r2SCAN+rVV10 run on free-standing (110) slab of nonpolar orthorhombic (Pbcn) Hf0.5Zr0.5O2 with 6 cation layers, orientation given in the axes of a 5.0 × 5.7 × 5.2 Å cell, Hf planes alternating with Zr planes, both faces clean (remark: not checked against measurements) finished: average surface M–O_2c bond length = 2.00 Å, average q_Bader of surface O bound to 2 cations = -1.25 e, average surface M–O_3c bond length = 2.09 Å, average q_Bader of surface O bound to 3 cations = -1.35 e
r2SCAN+rVV10 run on free-standing (001) slab of antipolar orthorhombic (Pbca) ZrO2 with 6 cation layers, 10.1 × 5.3 × 5.1 Å cell setting, bare surfaces, lateral lattice parameters relaxed, areas from the unrelaxed slab (remark: not checked against measurements) finished: average surface M–O_2c bond length = 2.00 Å, average q_Bader of surface O bound to 2 cations = -1.27 e, average surface M–O_3c bond length = 2.13 Å, average q_Bader of surface O bound to 3 cations = -1.32 e, average surface M–O_4c bond length = 2.24 Å, average q_Bader of surface O bound to 4 cations = -1.36 e
r2SCAN+rVV10 run on a free-standing (-101) film of 8 cation layers cut from monoclinic (P21/c) HfO2, 1×2 cell, bare (remark: not checked against measurements) finished: average surface M–O_2c bond length = 2.01 Å, average q_Bader of surface O bound to 2 cations = -1.27 e, average surface M–O_3c bond length = 2.10 Å, average q_Bader of surface O bound to 3 cations = -1.31 e